Computed values

r2SCAN run on TaCoGa₅ in P4/mmm, tetragonal finished: absolute value of eQV_zz/h at the cobalt nucleus = 11.7 MHz, highest zero-field quadrupole resonance frequency of the Co nuclei = 2.50 MHz
r2SCAN run on MnNi₄Zn₃ in R3̄m, rhombohedral finished: avg. Bader charge (Mn) = 0.64 e, avg. Bader charge (Ni) = -0.31 e, avg. Bader charge (Zn) = 0.21 e